{"compound": "tetragonal silicon disulfide", "method": "PET-OMAD-S (machine-learned potential)", "lowest optical-branch frequency at the BZ center (negative for an imaginary mode) [cm⁻¹]": 112.5}